r2SCAN run on Ba2Au4Zn3Al (space group P-4m2, No. 115) finished: average Ba Bader charge = 1.32 e, average Au Bader charge = -1.22 e, average Zn Bader charge = 0.30 e, average Al Bader charge = 1.35 e
r2SCAN run on RhCu6Au (space group P4/mmm, No. 123) finished: average Rh Bader charge = -0.39 e, average Cu Bader charge = 0.16 e, average Au Bader charge = -0.57 e
r2SCAN+rVV10 run on RbSnGeCl5 (space group C2/c, No. 15) finished: average Rb Bader charge = 0.88 e, average Sn Bader charge = 1.35 e, average Ge Bader charge = 1.17 e, average Cl Bader charge = -0.68 e
r2SCAN+rVV10 run on KTlSn2Br6 (space group R3) finished: average K Bader charge = 0.87 e, average Tl Bader charge = 0.72 e, average Sn Bader charge = 1.17 e, average Br Bader charge = -0.65 e
r2SCAN run on Ti2Pd8Ge (space group Immm, No. 71) finished: average Ti Bader charge = 1.57 e, average Pd Bader charge = -0.46 e, average Ge Bader charge = 0.52 e
r2SCAN run on BaCa6O(PO4)4 (space group R-3m, No. 166) finished: average Ba Bader charge = 1.71 e, average Ca Bader charge = 1.63 e, average P Bader charge = 3.87 e, average O Bader charge = -1.59 e
r2SCAN run on HfNbSi (space group Pnma, No. 62) finished: average Hf Bader charge = 1.37 e, average Nb Bader charge = 0.34 e, average Si Bader charge = -1.70 e
r2SCAN+rVV10 run on MgSiSe3 (space group P21/c, No. 14) finished: average Mg Bader charge = 1.67 e, average Si Bader charge = 2.20 e, average Se Bader charge = -1.29 e